LuTiNO2 (I212121) by HSE => crystal density 7.945 g/cc, mean nearest-neighbour distance 2.019 Å, cell length a 5.386 Å, lattice parameter b 5.464 Å, lattice parameter c 7.637 Å, mean Lu-site bond distance (CN = 5) 2.284 Å
Ag7CuBa4 (Fmm2, orthorhombic) by r²SCAN => crystal density 6.496 g/cc, mean nearest-neighbour distance 2.975 Å, cell length a 8.774 Å, lattice parameter b 9.590 Å, lattice parameter c 16.62 Å, Ag–neighbour distance averaged over the 3 closest atoms 2.789 Å
SrO4I2 (Ccce, orthorhombic) by HSE06+D3 => crystal density 4.900 g/cc, mean nearest-neighbour distance 1.956 Å, cell length a 6.215 Å, lattice parameter b 14.80 Å, lattice parameter c 5.973 Å, mean I-site bond distance (CN = 2) 1.847 Å
Y3Au2Si (P4/mmm) by GGA-PBEsol => crystal density 8.678 g/cc, mean nearest-neighbour distance 3.045 Å, cell length a 3.531 Å, lattice parameter c 10.57 Å, mean Si-site bond distance (CN = 8) 3.020 Å
AgSi (P21/m, monoclinic) by r²SCAN => crystal density 6.418 g/cc, mean nearest-neighbour distance 2.446 Å, cell length a 4.336 Å, lattice parameter b 3.759 Å, lattice parameter c 4.585 Å, conventional unit-cell parameter β 109.7 deg
Li2InGaTe4 (I-4) by HSE => crystal density 4.661 g/cc, mean nearest-neighbour distance 2.686 Å, cell length a 6.416 Å, lattice parameter c 12.27 Å, Li–neighbour distance averaged over the 4 closest atoms 2.762 Å
Pb2LaS3 (P-3m1) by r²SCAN => crystal density 6.519 g/cc, mean nearest-neighbour distance 2.947 Å, cell length a 4.404 Å, lattice parameter c 9.851 Å, mean Pb-site bond distance (CN = 6) 3.077 Å
Pt2MnMg (Cmmm, orthorhombic) by r²SCAN => crystal density 12.78 g/cc, mean nearest-neighbour distance 2.707 Å, Mn–neighbour distance averaged over the 12 closest atoms 2.783 Å
Pb3BaTe4 (Cmmm, orthorhombic) by r²SCAN => crystal density 7.080 g/cc, mean nearest-neighbour distance 3.295 Å, cell length a 9.453 Å, lattice parameter b 13.35 Å, lattice parameter c 4.718 Å, mean Te-site bond distance (CN = 6) 3.340 Å
Sc2InS (R3m) by GGA-PBEsol => crystal density 4.841 g/cc, mean nearest-neighbour distance 2.647 Å, cell length a 3.507 Å, lattice parameter c 22.88 Å, mean S-site bond distance (CN = 6) 2.501 Å
Mg5SSeTe3 (R3m, rhombohedral) by r²SCAN => crystal density 3.425 g/cc, mean nearest-neighbour distance 2.625 Å, cell length a 4.377 Å, lattice parameter c 53.93 Å, mean Mg-site bond distance (CN = 4) 2.691 Å
WMoSi2C4 (P3m1, trigonal) by r²SCAN => crystal density 6.941 g/cc, mean nearest-neighbour distance 1.922 Å, cell length a 3.097 Å, lattice parameter c 11.06 Å, mean Mo-site bond distance (CN = 4) 2.044 Å
AuGaS2 (I-42d) by HSE => crystal density 6.451 g/cc, cell length a 5.656 Å, mean Au-site bond distance (CN = 4) 2.516 Å
Mg3Au2In (P4/mmm) by r²SCAN => crystal density 8.363 g/cc, mean nearest-neighbour distance 2.876 Å, cell length a 3.245 Å, mean Au-site bond distance (CN = 13) 2.990 Å
Ge3C4 (R3m) by r²SCAN => crystal density 5.301 g/cc, mean nearest-neighbour distance 1.772 Å, cell length a 3.019 Å, lattice parameter c 63.34 Å, mean C-site bond distance (CN = 4) 1.804 Å
SnHfSe4 (P-3m1, trigonal), 2 + 2 superlattice by r2SCAN+D3(BJ) => crystal density 6.577 g/cc, mean nearest-neighbour distance 2.688 Å, cell length a 3.788 Å, lattice parameter c 24.91 Å, Sn–neighbour distance averaged over the 6 closest atoms 2.701 Å, Hf–neighbour distance averaged over the 6 closest atoms 2.676 Å